Simulation summary

HSE06-D3(BJ)//r²SCAN+rVV10 predicts that an inhibitor layer of pentanenitrile (bound by BuCN + H* → C5H10N*) on amorphous HfO2 with 6.7 OH/nm² (lateral cell area: 1.19 nm²) (remark: r2SCAN+rVV10 missed its lab check on layers' densities and losses; one patch of a glass that a learned potential made; this layer may not form) has a reaction energy per added molecule (from 0 to 0.8 per nm²) of -1.46 eV, a reaction energy per added molecule (from 0.8 to 1.7 per nm²) of -1.69 eV, a reaction energy per added molecule (from 1.7 to 2.5 per nm²) of -1.31 eV, a reaction energy per added molecule (from 2.5 to 3.3 per nm²) of -1.45 eV and a reaction energy per added molecule (from 3.3 to 4.2 per nm²) of -0.90 eV.
r²SCAN+rVV10 on rev-vdW-DF2 geometries gives an ordered monolayer of the alkyne C14H26 (R-C≡CH → RCC* + ½ H2, R = dodecyl) on bare W(110) surface (remark: not checked against measurements; a small difference, which magnifies errors) a reaction energy per added molecule (on going from 3.54 to 4.04 per nm², negative if favourable) of -3.8 eV and a reaction energy per added molecule (on going from 4.04 to 4.72 per nm², negative if favourable) of -4.7 eV.